DFT results

At the LDA+SOC level, CuFeSb2Te2 (space group Pmc2_1) (remark: not the ground state) shows a density of states within about 0.4 eV of the Fermi level of 0.742 states/eV per atom, a largest spin moment on one atom of 2.158 μB and a largest orbital moment on one atom, in size of 0.162 μB.

At the DFT-HSE06 level, the Ga_Si defect (next to 4 Hf and 5 Pd) in PdHfSi (space group P2_1/m) (substituted fraction x = 1/12) shows a density of states within about 0.4 eV of the Fermi level of 0.205 states/eV per atom.

According to HSE03, NiPtY (space group P31m) has a density of states within about 0.4 eV of the Fermi level of 0.424 states/eV per atom.

According to DFT-PBEsol, SnNi2Sr2Si3 (space group Cm) has a density of states within about 0.4 eV of the Fermi level of 0.449 states/eV per atom and an energy of mixing from SrNiSi2 and SrNiSn2 in the Cmcm structure of 27.36 meV/atom.

According to DFT (LDA), the Bi_Ge defect in NbGe2 (space group P3_212) (substituted fraction x = 1/18) has a density of states within about 0.4 eV of the Fermi level of 0.371 states/eV per atom.

At the DFT-PBEsol level, S substituting for P in Ba2P (space group Cmce) (1 in 8) shows a density of states within about 0.4 eV of the Fermi level of 0.748 states/eV per atom.

At the DFT-PBEsol level, TiCoSi (space group P4/nmm) shows a density of states within about 0.4 eV of the Fermi level of 0.741 states/eV per atom.

At the HSE12 level, the neutral Cu_Au defect (next to 2 Au and 10 Cu) in Cu7Au3 (space group P-1) (simulation box of 30 atoms) shows a density of states within about 0.4 eV of the Fermi level of 0.208 states/eV per atom.

According to HISS, La substituting for Y in YAuSi (space group P63mc) (1 in 8) has a density of states within about 0.4 eV of the Fermi level of 0.291 states/eV per atom.

At the DFT-r2SCAN level, Zn4La (space group Cmcm) shows a density of states within about 0.4 eV of the Fermi level of 0.547 states/eV per atom.

At the HSEsol level, the neutral Va_Bi defect in BiAgLa2 (space group P4/mmm) (simulation box of 32 atoms) shows a density of states within about 0.4 eV of the Fermi level of 0.783 states/eV per atom.

At the DFT-HSE06 level, a neutral Pa vacancy in Pa3P4 (space group I-43d) (28-atom cell) shows a density of states within about 0.4 eV of the Fermi level of 0.698 states/eV per atom.

According to DFT-HSE06, CuIrCa2N (space group P4/mmm) has a density of states within about 0.4 eV of the Fermi level of 0.310 states/eV per atom.

According to DFT-HSE06, RhPdZnAl (space group P4mm) has a density of states within about 0.4 eV of the Fermi level of 0.229 states/eV per atom.

At the DFT-PBEsol level, the neutral H_i defect in Pt4LaGe12 (space group Im-3) (simulation box of 34 atoms) shows a density of states within about 0.4 eV of the Fermi level of 0.431 states/eV per atom.

At the BEEF-vdW level, Si3C4 (space group Imm2) shows a density of states within about 0.4 eV of the Fermi level of 0.108 states/eV per atom.

According to r2SCAN-L, Rh4ZrLa2Sb3 (space group P-4m2) has a density of states within about 0.4 eV of the Fermi level of 0.737 states/eV per atom.

According to DFT-r2SCAN, the neutral Pd_Ni defect (4-fold site) in Ni3PdLa2As4 (space group P-4m2) (simulation box of 30 atoms) has a density of states within about 0.4 eV of the Fermi level of 0.443 states/eV per atom.

At the DFT-PBEsol level, Br substituting for Se in ScSe (space group P-6m2) (1 in 18) shows a density of states within about 0.4 eV of the Fermi level of 0.987 states/eV per atom.

According to BEEF-vdW, the neutral Va_S defect (3-fold site) in PdV4S8 (space group I-4m2) (simulation box of 26 atoms) (remark: doubtful: the cell, or its vacuum, may be too small for this result) has a density of states within about 0.4 eV of the Fermi level of 0.772 states/eV per atom.

At the mBEEF level, Pd substituting for Ru (site 3 of 4) in Ti2NbRu3 (space group P4/mmm) (16.7% Pd) shows a density of states within about 0.4 eV of the Fermi level of 0.838 states/eV per atom.

According to rVV10, the I_Se defect (site 3 of 3) in Mo3NbS2Se6 (space group P-6m2) (substituted fraction x = 1/18) has a density of states within about 0.4 eV of the Fermi level of 0.372 states/eV per atom.

According to r2SCAN+SOC, NbTi5C6 (space group P2/m) has a density of states within about 0.4 eV of the Fermi level of 0.199 states/eV per atom.

According to r2SCAN+rVV10, Cu2FeSr3O9 (space group P-3) has a density of states within about 0.4 eV of the Fermi level of 0.446 states/eV per atom, a spin polarisation near the Fermi level of -35.65 % and a largest spin moment on one atom of 2.543 μB.

At the DFT-PBEsol level, Ca2Ir2GaGe (space group P4mm) shows a density of states within about 0.4 eV of the Fermi level of 0.446 states/eV per atom, a shear modulus (Hill average) of 47.10 GPa, a Young's modulus (Hill average) of 116.8 GPa, an elastic constant C11 of 172.0 GPa, an elastic constant C12 of 50.72 GPa and an elastic constant C13 of 40.95 GPa.

At the DFT-HSE06 level, Ga5Ni (space group I4/mcm) (remark: doubtful) shows a density of states within about 0.4 eV of the Fermi level of 0.206 states/eV per atom.

At the MS-PBEl level, the Cu_Pd defect (8-fold site) in Al4Pd3Y2Mg (space group P-4m2) (substituted fraction x = 1/12) shows a density of states within about 0.4 eV of the Fermi level of 0.565 states/eV per atom.

At the DFT-HSE06 level, La8AsSe4S3 (space group R-3m) shows a density of states within about 0.4 eV of the Fermi level of 0.398 states/eV per atom.

At the DFT-HSE06 level, the Sb_Sn defect (next to 3 Ge and 1 Sn) in Sn3Ge3Si2 (space group Pm) (substituted fraction x = 1/12) (remark: doubtful) shows a density of states within about 0.4 eV of the Fermi level of 0.143 states/eV per atom.

At the r2SCAN+SOC level, the neutral N_i defect in Ti5NbSi6 (space group Immm) (simulation box of 24 atoms) shows a density of states within about 0.4 eV of the Fermi level of 0.507 states/eV per atom.

According to DFT-PBEsol, Cu substituting for Ir in Nb3Ir (space group Pm-3n) (1 in 8) has a density of states within about 0.4 eV of the Fermi level of 0.807 states/eV per atom.

According to BEEF-vdW, the Ba_Sr defect (8-fold site) in AlZn5Sr6 (space group Cmmm) (with 16.7% barium) has a density of states within about 0.4 eV of the Fermi level of 0.740 states/eV per atom.